HSE06 hybrid DFT predicts that Ga2OF4 (P-3c1) has a calculated electronic band gap of 5.0 eV. G0W0 with spin-orbit coupling predicts that orthorhombic ordered Cd₀.₇₅Zn₀.₂₅S (Pmn2₁, orthorhombic) has a calculated electronic band gap of 2.7 eV.